First-principles data

Formula, Symmetry, Method, Result
Mg2Ba3As4, "C2/m, no. 12", r²SCAN+rVV10, DOS-weighted average phonon frequency ωav 137 cm-1; θD (from mean phonon frequency) 264 K; widest phononic band gap 52 cm-1; phonon zero-point energy EZP 25.5 meV atom⁻¹; specific heat at constant volume at 298 K 0.282 kJ/(kg K)
MnSrOSe, "P2_1/m, no. 11", r2SCAN, Sr-projected mean phonon frequency 128 cm-1; Mn-projected mean phonon frequency 181 cm-1; O-projected mean phonon frequency 384 cm-1; Se-projected mean phonon frequency 126 cm-1
RuBi2AgO8, "Cmmm, no. 65", r2SCAN, Ag-projected mean phonon frequency 158 cm-1; Bi-projected mean phonon frequency 127 cm-1; Ru-projected mean phonon frequency 240 cm-1; O-projected mean phonon frequency 368 cm-1
ordered Sr0.5Ca0.5WO4, "I-4m2, no. 119", r2SCAN, Sr-projected mean phonon frequency 153 cm-1; Ca-projected mean phonon frequency 178 cm-1; W-projected mean phonon frequency 197 cm-1; O-projected mean phonon frequency 439 cm-1
FeCuP2O7, "P1, no. 1", r²SCAN+U, Cu-projected mean phonon frequency 149 cm-1; Fe-projected mean phonon frequency 211 cm-1; P-projected mean phonon frequency 629 cm-1; O-projected mean phonon frequency 504 cm-1
AlFeCuO4, "P2_1, no. 4", r²SCAN+U, Cu-projected mean phonon frequency 212 cm-1; Fe-projected mean phonon frequency 269 cm-1; Al-projected mean phonon frequency 406 cm-1; O-projected mean phonon frequency 462 cm-1
AlKP4O12, "C2/m, no. 12", r2SCAN, K-projected mean phonon frequency 107 cm-1; Al-projected mean phonon frequency 415 cm-1; P-projected mean phonon frequency 650 cm-1; O-projected mean phonon frequency 546 cm-1
CuMg5O6, C2/m, r2SCAN, Cu-projected mean phonon frequency 201 cm-1; Mg-projected mean phonon frequency 345 cm-1; O-projected mean phonon frequency 434 cm-1
V4O7F5, "P1, no. 1", r²SCAN+U, V-projected mean phonon frequency 367 cm-1; O-projected mean phonon frequency 454 cm-1; F-projected mean phonon frequency 300 cm-1
BaNiSe2O8, "R-3, no. 148", r²SCAN+U, Ba-projected mean phonon frequency 83 cm-1; Ni-projected mean phonon frequency 212 cm-1; Se-projected mean phonon frequency 338 cm-1; O-projected mean phonon frequency 449 cm-1
CrZrSi, "Pnma, no. 62", r2SCAN, Zr-projected mean phonon frequency 174 cm-1; Cr-projected mean phonon frequency 202 cm-1; Si-projected mean phonon frequency 317 cm-1
Sr3Ga3Ge2NbO14, "P321, no. 150", r2SCAN, Sr-projected mean phonon frequency 132 cm-1; Ga-projected mean phonon frequency 245 cm-1; Ge-projected mean phonon frequency 300 cm-1; Nb-projected mean phonon frequency 243 cm-1; O-projected mean phonon frequency 450 cm-1
NH4Be2(BO3)F2, R3, r²SCAN+rVV10, N-projected mean phonon frequency 643 cm-1; H-projected mean phonon frequency 1749 cm-1; Be-projected mean phonon frequency 705 cm-1; B-projected mean phonon frequency 936 cm-1; O-projected mean phonon frequency 572 cm-1; F-projected mean phonon frequency 283 cm-1
Magnéli phase V4O7, -, r²SCAN+U, V-projected mean phonon frequency 295 cm-1; O-projected mean phonon frequency 437 cm-1
Ca3PI3, "I4_132, no. 214", r²SCAN+rVV10, Ca-projected mean phonon frequency 168 cm-1; P-projected mean phonon frequency 231 cm-1; I-projected mean phonon frequency 75 cm-1
AgCa, "Cmcm, no. 63", r2SCAN, Ca-projected mean phonon frequency 140 cm-1; Ag-projected mean phonon frequency 82 cm-1